DFT results

We ran DFT (r2SCAN) on the 12 Ga atoms in In-Ga-Zn oxide (amorphous, 3:1:2 metal atomic ratio) (sample 2, generated by quenching, no defect introduced) (remark: not checked against measurements; a learned potential made the glass) and found that its site-to-site standard deviation of the initial-state gallium 1s core-level shift is 0.25 eV, its most negative initial-state Ga 1s XPS chemical shift from the mean binding energy is -0.36 eV and its highest initial-state Ga 1s core-level shift (CLS) with respect to the atoms' mean binding energy is 0.43 eV. When the 28 Ga atoms in In-Ga-Zn oxide (amorphous, 2:2:1 metal atomic ratio) (sample 7, generated by quenching, no defect introduced) is calculated with DFT (r2SCAN) (remark: not checked against measurements; a learned potential made the glass), the site-to-site standard deviation of the initial-state gallium 1s core-level shift is 0.29 eV, the most negative initial-state Ga 1s XPS chemical shift from the mean binding energy is -0.50 eV and the highest initial-state Ga 1s core-level shift (CLS) with respect to the atoms' mean binding energy is 0.83 eV. When the 24 Ga atoms in amorphous InGaZnO4 (cooled at 3 K/ps) (defect-free, quenched sample 2) is calculated with DFT (r2SCAN) (remark: not checked against measurements; a learned potential made the glass), the site-to-site standard deviation of the initial-state gallium 1s core-level shift is 0.20 eV, the most negative initial-state Ga 1s XPS chemical shift from the mean binding energy is -0.36 eV and the highest initial-state Ga 1s core-level shift (CLS) with respect to the atoms' mean binding energy is 0.45 eV. When the 18 Ga atoms in amorphous In-Ga-O with In:Ga = 3:1 (sample 1, generated by quenching, no defect introduced) is calculated with DFT (r2SCAN) (remark: not checked against measurements; a learned potential made the glass), the site-to-site standard deviation of the initial-state gallium 1s core-level shift is 0.28 eV, the most negative initial-state Ga 1s XPS chemical shift from the mean binding energy is -0.62 eV and the highest initial-state Ga 1s core-level shift (CLS) with respect to the atoms' mean binding energy is 0.57 eV. We ran DFT (r2SCAN) on the 12 Ga atoms in amorphous In-Ga-Zn oxide (In:Ga:Zn = 4:1:1) (defect-free, quenched sample 4) (remark: not checked against measurements; a learned potential made the glass) and found that its site-to-site standard deviation of the initial-state gallium 1s core-level shift is 0.14 eV, its most negative initial-state Ga 1s XPS chemical shift from the mean binding energy is -0.30 eV and its highest initial-state Ga 1s core-level shift (CLS) with respect to the atoms' mean binding energy is 0.22 eV.